DFT results

With r²SCAN, we obtain for Ba2PtAgZn (P21/m) a states at the Fermi level per eV per atom of its element (Ba 5d) of 0.80, a states at the Fermi level per eV per atom of its element (Pt 5d) of 0.20, a states at the Fermi level per eV per atom of its element (Ag 4d) of 0.035 and a states at the Fermi level per eV per atom of its element (Zn 3d) of 0.006. Calculations on Ba2Sr6Pd (Fm-3m) with r²SCAN yield a states at the Fermi level per eV per atom of its element (Ba 5d) of 0.92, a states at the Fermi level per eV per atom of its element (Sr 4d) of 0.53 and a states at the Fermi level per eV per atom of its element (Pd 4d) of 0.019.